[PBE] AgCuIn₂Se₂S₂ in P-4, +1.6% biaxial strain in the (100) plane, other dimensions held: average nearest-neighbor distance = 2.486 Å, smallest first-neighbour distance of selenium = 2.508 Å, largest Se–ligand distance in the first coordination shell = 2.676 Å
[PET-OMat-S+D3(BJ) (machine-learned potential)] delafossite silver indium oxide: lowest zone-center optical phonon frequency (negative if imaginary) = 77.86 cm⁻¹
[PBE] TaTiN in P4/nmm: formation energy from the elements = -0.76 eV per atom
[r2SCAN+rVV10] Sn₄S₇Se in Pm (remark: doubtful: it includes the strain energy of another functional's geometry): formation energy from the elements = -0.57 eV per atom
[PBE] Ga₄P₃As in P3m1: average volume per atom = 21.6 Å³ per atom
[PBE+D3(BJ)] In₂GaAlO₆ in P-6m2: formation energy from the elements = -2.12 eV per atom
[r²SCAN] HfCo2PdSi4 in Pm, -2.25% biaxial strain in the (010) plane, other dimensions held: density of states within about 0.2 eV of the Fermi energy = 0.392 states/eV per atom, energy relative to the unstrained structure = 18.95 meV/atom, direction-averaged in-plane stress σip (positive for tension) = -10.39 GPa
[PBEsol] MnFe₃B₄ in Pm, -1% biaxial strain in the (001) plane: length of lattice vector a = 3.964 Å, unit-cell parameter b = 2.922 Å, c-axis lattice parameter = 5.409 Å, calculated density = 7.042 g/cm3, average nearest-neighbor distance = 1.952 Å, smallest first-neighbour distance of iron = 2.117 Å